SevenNet-l3i5 (machine-learned potential) run on MgYNi2Ga2 (No. 164) (remark: without LO-TO splitting) finished: highest-frequency Γ mode without LO–TO splitting = 285 cm⁻¹
MACE-MPA-0+D3(BJ) (machine-learned potential) run on HfSeH2 (No. 166) (remark: without LO-TO splitting) finished: highest-frequency Γ mode without LO–TO splitting = 1310 cm⁻¹
PET-MAD-S 1.6 (machine-learned potential) run on Ir5Pt (No. 123) (remark: without LO-TO splitting) finished: highest-frequency Γ mode without LO–TO splitting = 191 cm⁻¹
PET-OMAD-S (machine-learned potential) run on TiNb4Mo5 (No. 123) (remark: without LO-TO splitting) finished: highest-frequency Γ mode without LO–TO splitting = 268 cm⁻¹
PBEsol run on NaPSe3 (No. 2) (remark: without LO-TO splitting) finished: highest-frequency Γ mode without LO–TO splitting = 475 cm⁻¹
PBEsol run on Cr2GaC (R-3m) (remark: without LO-TO splitting) finished: highest-frequency Γ mode without LO–TO splitting = 713 cm⁻¹
PBEsol run on La2Ni2Ag (P4/mbm) (remark: without LO-TO splitting) finished: highest-frequency Γ mode without LO–TO splitting = 166 cm⁻¹
MACE-MPA-0+D3(BJ) (machine-learned potential) run on TlCdSbBr6 (P312) (remark: without LO-TO splitting) finished: highest-frequency Γ mode without LO–TO splitting = 172 cm⁻¹
PBEsol run on Sc3NiZn2 (No. 65) (remark: without LO-TO splitting) finished: highest-frequency Γ mode without LO–TO splitting = 257 cm⁻¹
PET-OMat-S (machine-learned potential) run on Ba2PtPd (No. 11) (remark: without LO-TO splitting) finished: highest-frequency Γ mode without LO–TO splitting = 108 cm⁻¹
MACE-MPA-0+D3(BJ) (machine-learned potential) run on NbSe2IBr (P-1) (remark: without LO-TO splitting) finished: highest-frequency Γ mode without LO–TO splitting = 313 cm⁻¹
PET-OMAD-S (machine-learned potential) run on NbTi2SiC4 (No. 156) (remark: without LO-TO splitting) finished: highest-frequency Γ mode without LO–TO splitting = 716 cm⁻¹
PBEsol run on Ti5Ru6As (No. 71) (remark: without LO-TO splitting) finished: highest-frequency Γ mode without LO–TO splitting = 340 cm⁻¹
SevenNet-l3i5 (machine-learned potential) run on PdAg2GaF6 (No. 2) (remark: without LO-TO splitting) finished: highest-frequency Γ mode without LO–TO splitting = 479 cm⁻¹
PBEsol run on KZrTe2 (No. 160) (remark: without LO-TO splitting) finished: highest-frequency Γ mode without LO–TO splitting = 226 cm⁻¹
PBEsol run on Sn2HgBi2 (No. 2) (remark: without LO-TO splitting) finished: highest-frequency Γ mode without LO–TO splitting = 111 cm⁻¹
SevenNet-0 (machine-learned potential) run on Sc5BiSe4 (No. 71) (remark: without LO-TO splitting) finished: highest-frequency Γ mode without LO–TO splitting = 242 cm⁻¹
PBEsol run on MgPtAgGa (F-43m) (remark: without LO-TO splitting) finished: highest-frequency Γ mode without LO–TO splitting = 273 cm⁻¹
PBEsol run on Fe2Co2Pd (No. 139) (remark: without LO-TO splitting) finished: highest-frequency Γ mode without LO–TO splitting = 298 cm⁻¹
PBEsol run on Nb2Co3Cu (No. 40) (remark: without LO-TO splitting) finished: highest-frequency Γ mode without LO–TO splitting = 382 cm⁻¹
PBEsol run on TaRuCo2 (No. 139) (remark: without LO-TO splitting) finished: highest-frequency Γ mode without LO–TO splitting = 244 cm⁻¹
PBEsol run on Ti2TaSi6 (No. 21) (remark: without LO-TO splitting) finished: highest-frequency Γ mode without LO–TO splitting = 408 cm⁻¹
PET-OMat-S (machine-learned potential) run on CdHg4Se4Te (No. 119) (remark: without LO-TO splitting) finished: highest-frequency Γ mode without LO–TO splitting = 162 cm⁻¹
PET-OMat-S (machine-learned potential) run on TiTaIr2 (No. 123) (remark: without LO-TO splitting) finished: highest-frequency Γ mode without LO–TO splitting = 285 cm⁻¹